DFT results

formula, symmetry, observed, method, remark, result
tetragonal bismuth oxychloride, P4/nmm, -, PBEsol, -, highest phonon frequency as q → 0 including the nonanalytic term 522 cm⁻¹
"manganese(II,III) oxide (Mn3O4)", I41/amd, -, r²SCAN+D3, D3 may have made this false; with HSE06's ε∞, highest phonon frequency as q → 0 including the nonanalytic term 712 cm⁻¹
hcp Zn, P63/mmc, -, SCAN, "the same as without the splitting, since it has no polar mode", highest phonon frequency as q → 0 including the nonanalytic term 133 cm⁻¹
orthorhombic Sb2Se3, Pnma, -, PBE+D3, -, highest phonon frequency as q → 0 including the nonanalytic term 215 cm⁻¹
lithium nickel phosphate (LiNiPO4), Pnma, -, PBE+U, -, highest phonon frequency as q → 0 including the nonanalytic term 1127 cm⁻¹
211 MAX phase vanadium aluminum carbide, -, -, optB88-vdW, "the same as without the splitting, since it is a metal in optB88-vdW", highest phonon frequency as q → 0 including the nonanalytic term 689 cm⁻¹
1T-platinum disulfide, -, -, RPBE, it relaxed far from the starting structure, highest phonon frequency as q → 0 including the nonanalytic term 318 cm⁻¹
tarapacaite (potassium chromate), -, -, HSE06, -, highest phonon frequency as q → 0 including the nonanalytic term 1020 cm⁻¹
rock-salt barium oxide, Fm-3m, zone-centre LO phonon = 440 cm⁻¹, RPBE, -, highest phonon frequency as q → 0 including the nonanalytic term 373 cm⁻¹; ωLO(Γ) 373 cm⁻¹
rock-salt lithium hydride, -, "zone-centre LO phonon = 1120 cm⁻¹ (NaCl type, infrared reflectivity oscillator fit)", B3LYP, -, highest phonon frequency as q → 0 including the nonanalytic term 1133 cm⁻¹; ωLO(Γ) 1133 cm⁻¹
TbMnO3, Pnma, -, RPBE, -, highest phonon frequency as q → 0 including the nonanalytic term 638 cm⁻¹
delafossite CuLaO2, -, -, "r²SCAN, harmonic", -, highest phonon frequency as q → 0 including the nonanalytic term 700 cm⁻¹
tetragonal potassium bifluoride, -, -, PBE, -, highest phonon frequency as q → 0 including the nonanalytic term 1722 cm⁻¹
CdO, Fm-3m, zone-centre LO phonon = 527 cm⁻¹ (cubic), vdW-DF2, "the same as without the splitting, since it is a metal in vdW-DF2", highest phonon frequency as q → 0 including the nonanalytic term 210 cm⁻¹
2H-tungsten diselenide, -, -, LDA, -, highest phonon frequency as q → 0 including the nonanalytic term 310 cm⁻¹
beta-silicon carbide, -, zone-centre LO phonon = 970 cm⁻¹ (β), BLYP, -, highest phonon frequency as q → 0 including the nonanalytic term 928 cm⁻¹; ωLO(Γ) 928 cm⁻¹